compound  space group  system  method  remark  result
ZnTi₂N  Cmcm  (001) face, d_slab = 6.2 Å  DFT (r2SCAN)  -  density of states within about 0.2 eV of the Fermi level 0.675 states/eV per atom
Pd₂ZrMg  -  (110) slab, thickness of about 9 Å, with substitution of the outermost Mg by Zn  DFT (LDA)  doubtful  density of states within about 0.2 eV of the Fermi level 0.661 states/eV per atom
Hf6Sb2As  P-62m  (10-10) surface, 6.5 Å film  hybrid DFT (HSE06)  -  density of states within about 0.2 eV of the Fermi level 0.426 states/eV per atom
CrNbS₅  P2₁/m  ultrathin sheet, 1 monolayer  DFT (PBEsol)  -  density of states within about 0.2 eV of the Fermi level 0.328 states/eV per atom; spin polarisation near the Fermi level 66.39 %; largest spin moment on one atom 2.873 μB
D019 Fe3Ga  P63/mmc  (10-10) surface, 4.4 Å film  hybrid DFT (HSE06)  -  density of states within about 0.2 eV of the Fermi level 0.408 states/eV per atom; spin polarisation near the Fermi level -4.49 %; largest spin moment on one atom 2.945 μB
LaCa₂N₂  R3̄m  (112̄0) face, d_slab = 3.7 Å  TASK  -  density of states within about 0.2 eV of the Fermi level 0.224 states/eV per atom
Zr2ZnIn  Pmmm  (110) surface, 9.9 Å film  DFT (LDA)  -  density of states within about 0.2 eV of the Fermi level 1.013 states/eV per atom
IrZrBa  P4/nmm  (100) face, d_slab = 7.0 Å  DFT (r2SCAN)  -  density of states within about 0.2 eV of the Fermi level 1.488 states/eV per atom
ScMg₅Ca₄  P4/mmm  (110) face, d_slab = 10.7 Å  DFT (r2SCAN)  -  density of states within about 0.2 eV of the Fermi level 0.871 states/eV per atom
ZnW₄Ta₅  -  (101) slab, around 13 Å thick, {510} surface in the parent cubic setting, substitutional V on the outermost Ta sites  HISS  -  density of states within about 0.2 eV of the Fermi level 0.480 states/eV per atom; spin polarisation near the Fermi level 7.61 %; largest spin moment on one atom 2.360 μB
Nb6Mo5Rh  Immm  (001) surface, 20.3 Å film  hybrid DFT (HSE06)  -  density of states within about 0.2 eV of the Fermi level 0.562 states/eV per atom
AgSr₂  C2/m  -  DFT (r2SCAN)  -  density of states within about 0.2 eV of the Fermi level 0.751 states/eV per atom
TaPt  Pmma  (001) surface, 14.9 Å film  hybrid DFT (HSE06)  -  density of states within about 0.2 eV of the Fermi level 0.615 states/eV per atom
Al₂ZnAu₈  P1̄  (100) face, d_slab = 9.0 Å  hybrid DFT (HSE06)  doubtful: the cells may differ in a second way, such as a distortion that only some of them made, so their differences needn't come from the stated change  density of states within about 0.2 eV of the Fermi level 0.233 states/eV per atom
Li2CuSn2  -  (001) film, about 10 Å thick, with In for the outermost Li  DFT (PBEsol)  doubtful  density of states within about 0.2 eV of the Fermi level 0.427 states/eV per atom
GaZn₂LaGe  Imm2  (010) face, d_slab = 8.6 Å  EV93  doubtful  density of states within about 0.2 eV of the Fermi level 0.501 states/eV per atom
CuPdHf₄  P4/mmm  -  r²SCAN+D3(BJ)-ATM  -  density of states within about 0.2 eV of the Fermi level 0.617 states/eV per atom
MgY2Rh3  P-3m1  (10-10) surface, 4.0 Å film  r²SCAN+SOC  doubtful  density of states within about 0.2 eV of the Fermi level 0.511 states/eV per atom
Rh4NiIn5  P4/mmm  (110) surface, 6.6 Å film  DFT (PBEsol)  doubtful  density of states within about 0.2 eV of the Fermi level 0.568 states/eV per atom
GaFeRuHf  F4̄3m  (110) face, d_slab = 8.6 Å  SOGGA  -  density of states within about 0.2 eV of the Fermi level 0.996 states/eV per atom; spin polarisation near the Fermi level -41.06 %; largest spin moment on one atom 2.335 μB
V5S4  I4/m  -  DFT (r2SCAN)  -  density of states within about 0.2 eV of the Fermi level 0.604 states/eV per atom
Pt₁₂W  Im3̄  (001) face, d_slab = 11.1 Å  BLYP  -  density of states within about 0.2 eV of the Fermi level 1.227 states/eV per atom
Au5Ag2In3  C2/c  (001) surface, 7.7 Å film  SOGGA  -  density of states within about 0.2 eV of the Fermi level 0.374 states/eV per atom
Sn₄Cu₂Ni  C2/m  (010) face, d_slab = 10.3 Å  HSE12  -  density of states within about 0.2 eV of the Fermi level 0.277 states/eV per atom